1. oxygen interstitial near the heterointerface of an amorphous Al2O3 film on amorphous InGaZnO4, 2.3 Å deep in the amorphous InGaZnO4 measured from interface #1, number of bonds: 2 to O for charge +2 e, 2 to Ga and 1 to Zn for charge -2 e: HISS (remark: one site in one model; a metastable level in HSE06; the defect moves or rebonds away from this site; the same calculation in HSE06 missed its lab check) E_t − E_v (+1/0), a-InGaZnO4 1.26 eV
2. O vacancy with added N near the amorphous SiO2/amorphous InGaZnO4 interface (model 2), z = 1.2 Å into amorphous InGaZnO4, with z = 0 at interface 1: TASK (remark: one site in one model; the glass itself may hold the carrier; the same calculation in HSE06 missed its lab check) E_t − E_v (+1/0), a-InGaZnO4 0.67 eV, E_t − E_v (0/-1), a-InGaZnO4 1.68 eV
3. interstitial H near the interface of amorphous HfO2 on amorphous InGaZnO4, 1.0 Å into the amorphous InGaZnO4 from interface 2, bonded to 1 O at charge +1, bonded to 1 Hf + 1 In at charge -1: HISS (remark: one site in one model; one charge is only metastable; includes a wider rearrangement of the stack; the same calculation in HSE06 missed its lab check) E_t − E_v (+1/-1), a-InGaZnO4 4.54 eV